Simulation summary

Crystal, System, Theory, Remark, Stable charge with the Fermi level at the VBM of amorphous InGaZnO4 [e], Stable charge with the Fermi level at the CBM of amorphous InGaZnO4 [e]
N on O's site with added H near the interface of amorphous Al2O3 on amorphous InGaZnO4, 2.7 Å into the amorphous Al2O3 from interface 1, r²SCAN, one site in one model; shallow levels aren't counted; the passivant doesn't stay bonded at the defect; includes a wider rearrangement of the stack; a more oxidized form may be more stable; its depth differs with its charge, 6, 0.00